GW (G0W0 from PBE) run on TiSnPb₂O₆ [No. 99] finished: calculated energy band gap = 3.26 eV
MACE-MPA-0 (machine-learned potential) run on Fe7Mn [P-6m2] finished: volume = 10.2 A^3/atom